Computed values

- (101)-oriented alpha-cristobalite SiO2 with 4.9 surface NH2 sites per nm², band of the free N-H stretch of weakly hydrogen-bonded NH2 bonded to Hf and Si (one mode per cell) at the reacting site after the step N-H* + Hf(NEtMe)4 → N-Hf(NEtMe)3* + HNEtMe, 1.6 nm² supercell: GGA-PBEsol (remark: not checked against measurements; one of several forms of this termination; the product may have lower forms) infrared intensity I⊥ (per cell, field perpendicular to the surface plane) 22 km/mol
- hydroxylated (-111) surface of monoclinic ZrO2 with 4.5 bridging OH groups per nm², band of the symmetric C-H stretch of CH3 bonded to Si (3 modes per cell) at the reacting site after the step O-H* + SiMe3(NMe2) → O-SiMe3* + HNMe2, 1.3 nm² supercell: rev-vdW-DF2 (remark: not checked against measurements; the product may have lower forms) infrared intensity I⊥ (per cell, field perpendicular to the surface plane) 2.1 km/mol
- hydroxylated monoclinic HfO2(001), with 7.6 bridging OH per nm², band of the bend of OH bonded to three Hf (mixed with the bend of OH bonded to two Hf; the higher in wavenumber of 2 such; one mode per cell) at the reacting site after the step O-H* + HfCl4 → O-HfCl3* + HCl, 1.1 nm² cell: r2SCAN+rVV10 (remark: not checked against measurements; the product may have lower forms) infrared intensity I⊥ (per cell, field perpendicular to the surface plane) 78 km/mol
- hydrogen-covered 2×1 silicon (001) surface, band of the bend of GeH bonded to B, Ge and two Si (2 modes per cell) at the reacting site after the step BH3(g) + H* → BH2* + H2(g) (at a surface Ge atom next to Ge), 2.4 nm² supercell: rev-vdW-DF2 (remark: not checked against measurements; the product may have lower forms) infrared intensity I⊥ (per cell, field perpendicular to the surface plane) 0.4 km/mol
- NH2/NH-terminated β-Si3N4(0001) (6.0 NH2 nm⁻², 6.0 NH nm⁻²), band of the rock of NH2 bonded to Si (one mode per cell) at the reacting site before the step N-H* + SiH3(NiPr2) → N-SiH3* + HNiPr2, 1.5 nm² supercell: GGA-PBEsol (remark: not checked against measurements; less sure, as it couples to atoms that were held) infrared intensity I⊥ (per cell, field perpendicular to the surface plane) 0.1 km/mol
- clean Si0.25Ge0.75(001)-2×1, band of the Si-H stretch of SiH bonded to two Ge and Si (one mode per cell) at the reacting site after the step GeH4(g) → GeH3* + H* (at the two atoms of one dimer (bare Si and bare Si)), 2.5 nm² supercell: GGA-PBEsol (remark: not checked against measurements; the product may have lower forms) infrared intensity I⊥ (per cell, field perpendicular to the surface plane) 24 km/mol
- H-terminated Ge(100)-(2×1) (one H per dimer atom), band of the antisymmetric N-C stretch of CH3 bonded to N (mixed with the skeletal bend at Hf bonded to Ge and three N; rock of CH3 bonded to N; 3 modes per cell) at the reacting site after the step Ge-H* + Hf(NMe2)4 → Ge-Hf(NMe2)3* + HNMe2, 1.3 nm² supercell: r2SCAN+rVV10 (remark: not checked against measurements; this method's intensities are noisy on Si and Ge, and weak ones by twofold or more; the product may have lower forms) infrared intensity I⊥ (per cell, field perpendicular to the surface plane) 19 km/mol
- AlN(10-10), with one NH2 on each top Al and one H on each top N, band of the bend of NH bonded to Al and Hf (the lower in wavenumber of 2 such; one mode per cell) at the reacting site after the step N-H* + HfCl4 → N-HfCl3* + HCl, 0.9 nm² cell: r2SCAN+rVV10 (remark: not checked against measurements; noisy force constants; the product may have lower forms) infrared intensity I⊥ (per cell, field perpendicular to the surface plane) 6.3 km/mol